Computed values

compound & symmetry & system & functional & remark & result & measured \\
\hline
Mn$_{2}$IrRhCo$_{2}$Al$_{2}$ & No. 115 & neutral Co on the Al site, 32-atom cell, from the pure elements & r2SCAN & - & formation energy 1.7 eV & - \\
Sn2Ge5 & P-1 & neutral Sn vacancy (next to 3 Ge and 1 Sn), 28-atom cell & r2SCAN & - & average DOS within approximately ±0.4 eV of the Fermi level 0.212 states/eV per atom & - \\
CaMgIn & P4/nmm & - & r2SCAN+SOC & - & ΔE$_{f}$ -0.4 eV/atom & - \\
Mg2Au3Bi & P4/mmm & (110) surface, 9.4 Å film & LDA & - & calculated band gap 0.0 eV & - \\
Zr$_{5}$AgSn$_{3}$ & No. 193 & - & PET-MAD-S 1.6 (machine-learned potential) & - & bulk modulus 99 GPa & - \\
Cs3Au2I & P4/mmm & Cl substituting for I, 1 in 4 & r2SCAN & - & calculated maximum bandgap in the neighbourhood of the Fermi energy 2.014 eV; calculated energy of the lowest unoccupied state relative to the highest occupied state 2.014 eV & - \\
Rb$_{3}$Na$_{2}$AuSb$_{2}$ & No. 166 & (11$\bar{2}$0)-oriented surface, 11.5 Å film & r2SCAN+D4 & - & electron affinity 1.9 eV & - \\
wurtzite magnesium telluride & - & P on the Mg site, 1 in 24 & DD-r2SCANH & - & calculated maximum bandgap in the neighbourhood of the Fermi energy 2.265 eV; calculated energy of the lowest unoccupied state relative to the highest occupied state 2.265 eV; net magnetic moment of the simulation cell (spin only) 1 μB; maximum site-projected spin moment 0.323 μB & undoped MgTe (β, wurtzite, P63mc): band gap 3.49 eV (direct) \\
RhNi$_{4}$Al$_{5}$ & No. 123 & (110)-oriented surface, 8.2 Å film & HSE03 & - & calculated band gap 0.0 eV & - \\
Tl$_{5}$Cl$_{3}$Br$_{2}$ & No. 12 & (010)-oriented surface, 6.6 Å film & vdW-DF2 & doubtful: it includes the strain energy of another functional's geometry & surface energy 0.3 J/m^2 & - \\
zirconium diselenide (ZrSe$_{2}$) & No. 29 & (100)-oriented surface, 13.3 Å film & PET-OMat-S (machine-learned potential) & - & surface energy 0.6 J/m^2 & - \\
Hf$_{2}$Ti$_{3}$Rh & No. 166 & neutral Hf on the Rh site, 24-atom cell & HSE03 & - & average DOS within approximately ±0.4 eV of the Fermi level 0.990 states/eV per atom & - \\